Calculated properties

Cu in Fm-3m, cleavage through a sheet of Mn on Cu sites in the (111) plane, 4.52 Mn per nm² or 1 per 4 primitive cells of the plane, neutral cell, cut between atomic planes 2.06 Å apart
functional: r2SCAN
decohesion energy without relaxation at a separation of 2.2 Å beyond the equilibrium interplanar spacing: 2.792 J m-2
energy per unit area to pull the two halves far apart without relaxation: 3.056 J m-2

elemental silicon in Fd-3m, cleavage fracture on (100) planes, cut between atomic planes 1.36 Å apart
functional: r2SCAN
decohesion energy without relaxation at a separation of 0.15 Å beyond the equilibrium interplanar spacing: 0.105 J m-2
decohesion energy without relaxation at a separation of 0.3 Å beyond the equilibrium interplanar spacing: 0.392 J m-2
decohesion energy without relaxation at a separation of 0.45 Å beyond the equilibrium interplanar spacing: 0.817 J m-2
decohesion energy without relaxation at a separation of 0.6 Å beyond the equilibrium interplanar spacing: 1.321 J m-2
decohesion energy without relaxation at a separation of 0.8 Å beyond the equilibrium interplanar spacing: 1.992 J m-2
decohesion energy without relaxation at a separation of 1.05 Å beyond the equilibrium interplanar spacing: 2.688 J m-2

aluminium in Fm-3m, (111) cleavage through a layer of substitutional Bi on Al sites, 3.63 Bi per nm² or 1 per 4 primitive cells of the plane, neutral cell, cut between atomic planes 2.30 Å apart
functional: r2SCAN
remark: the guests' form in the crystal is probably only metastable
energy per unit area to pull the two halves far apart without relaxation: 1.240 J m-2

Co in P63/mmc, cleavage through a sheet of P on Co sites in the (0001) plane, 4.78 P per nm² or 1 per 4 primitive cells of the plane, neutral cell, cut between atomic planes 1.98 Å apart
functional: PBEsol
decohesion energy without relaxation at a separation of 2.2 Å beyond the equilibrium interplanar spacing: 4.106 J m-2
energy per unit area to pull the two halves far apart without relaxation: 4.390 J m-2